InAl5As3Sb3 (space group P3m1, No. 156), substitutional lead on the indium site (Pb_In), 1/4 substitution / r2SCAN (remark: doubtful: the moment doesn't fit the electron count, so bands are partly filled on this k-mesh) / net spin magnetization integrated over the cell: 0.750 Bohr magnetons / maximum spin magnetic moment on a single atom: 0.083 Bohr magnetons
M-YTaO4, substitutional barium on the yttrium site (Ba_Y), 1/4 substitution / PBEsol+SOC / net spin magnetization integrated over the cell: 0.996 Bohr magnetons / maximum spin magnetic moment on a single atom: 0.343 Bohr magnetons / largest absolute orbital contribution to an atom's magnetic moment: 0.005 Bohr magnetons
BaPbHf2O6 (space group Pmm2), N substituting for O (site 4 of 4), 16.7% N / PBEsol (remark: doubtful: the moment doesn't fit the electron count, so bands are partly filled on this k-mesh) / net spin magnetization integrated over the cell: 0.678 Bohr magnetons / maximum spin magnetic moment on a single atom: 0.336 Bohr magnetons
Ga4B3As7 (space group Cm, No. 8), substitutional zinc on the gallium site (Zn_Ga) (site 3 of 4), 1/12 substitution / r2SCAN+rVV10 (remark: doubtful) / net spin magnetization integrated over the cell: 0.250 Bohr magnetons / maximum spin magnetic moment on a single atom: 0.027 Bohr magnetons
orthorhombic CuGeO3 (space group Pmma, No. 51), substitutional nitrogen on the oxygen site (N_O) (3-fold site), 1/18 substitution / rVV10 (remark: not the ground state) / net spin magnetization integrated over the cell: 4.999 Bohr magnetons / maximum spin magnetic moment on a single atom: 0.647 Bohr magnetons
HfSn2S3Se3 (space group R3, No. 146), neutral vacant hafnium site (Va_Hf), 36-atom supercell / rVV10 (remark: doubtful: the moment doesn't fit the electron count, so bands are partly filled on this k-mesh) / net spin magnetization integrated over the cell: 2.962 Bohr magnetons / maximum spin magnetic moment on a single atom: 0.444 Bohr magnetons
GdNbO4 (space group C2/c), N substituting for O (3-fold site), 1 in 16 / GAM (remark: doubtful: the run may have ended in a false, metastable or unconverged electronic or spin state) / net spin magnetization integrated over the cell: 29 Bohr magnetons
CsSnF2Br (space group Cm, No. 8), neutral lithium interstitial (Li_i), 35-atom supercell / AM05 / net spin magnetization integrated over the cell: 1 Bohr magnetons / maximum spin magnetic moment on a single atom: 0.636 Bohr magnetons
VBr2I (space group Cmcm, No. 63), substitutional chlorine on the bromine site (Cl_Br), 1/16 substitution / HSE06+D3(BJ) / net spin magnetization integrated over the cell: 16 Bohr magnetons / maximum spin magnetic moment on a single atom: 1.935 Bohr magnetons
FeVO4 (space group Imma, No. 74), substitutional arsenic on the oxygen site (As_O) (next to 1 V), 1/16 substitution / r2SCAN+rVV10 / net spin magnetization integrated over the cell: 3 Bohr magnetons / maximum spin magnetic moment on a single atom: 3.900 Bohr magnetons
gamma-InSe, substitutional tantalum on the indium site (Ta_In) (site 2 of 2), 1/14 substitution / HSE06+D3(BJ) / net spin magnetization integrated over the cell: 2 Bohr magnetons / maximum spin magnetic moment on a single atom: 1.119 Bohr magnetons
LiCoSO4F (space group P-1), Mn substituting for Co (site 1 of 2), 1 in 4 / PBEsol / net spin magnetization integrated over the cell: 14 Bohr magnetons / maximum spin magnetic moment on a single atom: 4.271 Bohr magnetons
Mg2RuFeO6 (space group R3, No. 146), neutral vacant magnesium site (Va_Mg) (site 1 of 2), 40-atom supercell / AM05+U (remark: doubtful) / net spin magnetization integrated over the cell: 10.01 Bohr magnetons / maximum spin magnetic moment on a single atom: 4.107 Bohr magnetons
CsGaSe2 (space group C2/c, No. 15), substitutional arsenic on the selenium site (As_Se), 1/16 substitution / r2SCAN / net spin magnetization integrated over the cell: 1 Bohr magnetons / maximum spin magnetic moment on a single atom: 0.426 Bohr magnetons
wolframite-type NiMoO4, substitutional aluminum on the nickel site (Al_Ni), 1/4 substitution / r2SCAN (remark: not the ground state) / net spin magnetization integrated over the cell: 5 Bohr magnetons / maximum spin magnetic moment on a single atom: 1.580 Bohr magnetons
InSb5Te9 (space group P3m1, No. 156), substitutional silicon on the antimony site (Si_Sb) (site 4 of 5), doped with 6.67% silicon / r2SCAN (remark: doubtful: the moment doesn't fit the electron count, so bands are partly filled on this k-mesh) / net spin magnetization integrated over the cell: 0.723 Bohr magnetons / maximum spin magnetic moment on a single atom: 0.102 Bohr magnetons
TiSn2S2Se4 (space group P-3m1, No. 164), substitutional phosphorus on the selenium site (P_Se) (next to 3 Ti), 1/16 substitution / r2SCAN+D3(BJ) (remark: doubtful: the moment doesn't fit the electron count, so bands are partly filled on this k-mesh) / net spin magnetization integrated over the cell: 0.556 Bohr magnetons / maximum spin magnetic moment on a single atom: 0.091 Bohr magnetons
TaMnIrRh (space group I-4m2, No. 119), neutral vacant manganese site (Va_Mn), 32-atom supercell / HSE06 (remark: doubtful) / net spin magnetization integrated over the cell: 4.188 Bohr magnetons
Mg2HgZnS4 (space group P3m1, No. 156), substitutional thallium on the mercury site (Tl_Hg), 1/4 substitution / r2SCAN (remark: doubtful: the moment doesn't fit the electron count, so bands are partly filled on this k-mesh) / net spin magnetization integrated over the cell: 0.778 Bohr magnetons / maximum spin magnetic moment on a single atom: 0.166 Bohr magnetons
Ga3AlSe4 (space group P3m1), As substituting for Se (site 5 of 8), 1 in 24 / r2SCAN (remark: doubtful) / net spin magnetization integrated over the cell: 0.125 Bohr magnetons / maximum spin magnetic moment on a single atom: 0.035 Bohr magnetons
cation-ordered rock-salt Li3NbO4, substitutional yttrium on the niobium site (Y_Nb), 1/4 substitution / PBEsol / net spin magnetization integrated over the cell: 2 Bohr magnetons / maximum spin magnetic moment on a single atom: 0.341 Bohr magnetons
CsRbCd2P2 (space group P-3m1, No. 164), neutral antisite cadmium on the phosphorus sublattice (Cd_P), 24-atom supercell / r2SCAN+D4 (remark: doubtful: the moment doesn't fit the electron count, so bands are partly filled on this k-mesh) / net spin magnetization integrated over the cell: 1.111 Bohr magnetons / maximum spin magnetic moment on a single atom: 0.097 Bohr magnetons
Hf2Zr2S5Se3 (space group P3m1, No. 156), neutral lithium interstitial (Li_i), 36-atom supercell / r2SCAN+D3(BJ)-ATM (remark: doubtful) / net spin magnetization integrated over the cell: 0.250 Bohr magnetons / maximum spin magnetic moment on a single atom: 0.026 Bohr magnetons
Zr3Au2Al (space group Fd-3m, No. 227), substitutional lithium on the gold site (Li_Au), 1/8 substitution / PBEsol (remark: doubtful: the moment doesn't fit the electron count, so bands are partly filled on this k-mesh) / net spin magnetization integrated over the cell: 0.555 Bohr magnetons / maximum spin magnetic moment on a single atom: 0.069 Bohr magnetons
CoCNO2H5Cl2 (space group C2/c), neutral O vacancy, 48-atom cell / HSE06 / net spin magnetization integrated over the cell: 10 Bohr magnetons / maximum spin magnetic moment on a single atom: 2.673 Bohr magnetons
CoGa2S4 (space group I-4), In substituting for Co, 20% In / HSE06 / net spin magnetization integrated over the cell: 11 Bohr magnetons
Y3MoO6 (space group R-3, No. 148), substitutional niobium on the molybdenum site (Nb_Mo) (site 2 of 2), 1/4 substitution / PBEsol / net spin magnetization integrated over the cell: 11 Bohr magnetons / maximum spin magnetic moment on a single atom: 1.858 Bohr magnetons
Pm2O3 (space group P-3m1), neutral Pm interstitial, 30-atom cell / PBEsol (remark: doubtful; 4f moments left out) / net spin magnetization integrated over the cell: 0.627 Bohr magnetons / maximum spin magnetic moment on a single atom: 0.181 Bohr magnetons
RhPt2ZnO6 (space group Cmmm), Cl substituting for O (4-fold site), 1 in 18 / HSE06 / net spin magnetization integrated over the cell: 0.666 Bohr magnetons / maximum spin magnetic moment on a single atom: 0.232 Bohr magnetons
Mg4Zn4S5Te3 (space group P3m1, No. 156), substitutional bismuth on the tellurium site (Bi_Te) (site 3 of 3), 1/9 substitution / HSE06 (remark: doubtful) / net spin magnetization integrated over the cell: 0.000 Bohr magnetons / maximum spin magnetic moment on a single atom: 0.000 Bohr magnetons
CuC4N2H4Cl2, neutral vacant chlorine site (Va_Cl) in a sheet, 26-atom supercell / r2SCAN / net spin magnetization integrated over the cell: 1 Bohr magnetons / maximum spin magnetic moment on a single atom: 0.355 Bohr magnetons
CsBi2Br7 (space group P-1, No. 2), neutral native bromine interstitial (Br_i), 40-atom supercell / r2SCAN+rVV10 / net spin magnetization integrated over the cell: 1 Bohr magnetons / maximum spin magnetic moment on a single atom: 0.476 Bohr magnetons